compound	symmetry	system	method	remark	mean electron effective mass [electron masses]
Ba1 O9 Sn1 Sr2 Ti2	P3m1	+3% biaxial strain in the (11-20) plane, other dimensions held	GGA-PBE	doubtful	1.55